Crystal	Space group	Case	measured	Functional	Remark	E_f [eV atom⁻¹]
MgZn2S3	Pmn21	-	-	PET-OMAD-S (machine-learned potential)	-	-1.02
ZrSi2C3	I-4m2	-	-	DFT (r2SCAN)	-	-0.13
Al2NP	P-3m1	-	-	DFT (r2SCAN)	doubtful: it includes the strain energy of another functional's geometry	-0.37
CoIrNi2CuAl5	Pm	-	-	SevenNet-0 (machine-learned potential)	-	-0.64
K4CdP2	R-3m	-	-	DFT-PBEsol	-	-0.34
TaMoS3Te	P3m1	-	-	optB88-vdW	-	-0.87
Al2Mo	Fmmm	-	-	PET-OMAD-S (machine-learned potential)	-	-0.06
ordered GaTe0.25Se0.25S0.5	P3m1	-	-	r2SCAN+D3(BJ)	doubtful: it includes the strain energy of another functional's geometry	-0.62
RbAu4In6	P-6m2	-	-	DFT-PBEsol	-	-0.28
ordered Na0.4Li0.6F	I4/mmm	-	-	DFT-PBEsol	-	-2.81
ordered Hf0.5Zr0.5ReSi	P-62m	-	-	DFT-PBEsol	doubtful: it includes the strain energy of another functional's geometry	-0.81
LiLu4GaS8	F-43m	-	-	DFT-PBEsol	-	-1.73
InGaAl2N4	P3m1	-	-	SevenNet-0 (machine-learned potential)	-	-0.76
HfSiC2	P3m1	-	-	revPBE	doubtful: it includes the strain energy of another functional's geometry	-0.11
Y2O3	P6/mmm	starting from the P321 structure	Y2O3 (Ia-3): formation enthalpy -1906.7 kJ/mol	MACE-MPA-0+D3(BJ) (machine-learned potential)	-	-3.53
ordered K0.5Li0.5NbO3	R3	-	-	LAK	doubtful: it includes the strain energy of another functional's geometry	-2.70
TiSnS2Se2	Cm	-	-	DFT-PBE	-	-0.72
Y3Fe3Ga4Al4	Immm	-	-	DFT-PBE	-	-0.45
ordered Na0.5Li0.5S	P63/mmc	-	-	DFT-PBEsol	-	-0.90
LiCu4PAs2	P4/mmm	-	-	PET-OMAD-S (machine-learned potential)	-	-0.01
NiCu2	Immm	-	-	rSCAN	doubtful: it includes the strain energy of another functional's geometry	0.04
NiAuIn2	P2/m	-	-	DFT-PBE	doubtful: it includes the strain energy of another functional's geometry	-0.15
ZnSnPb2O4	I4mm	-	-	rev-vdW-DF2	-	-1.27
ordered Ge0.5Sn0.5S1.5Se0.5	P3m1	-	-	DFT (LDA)	-	-0.34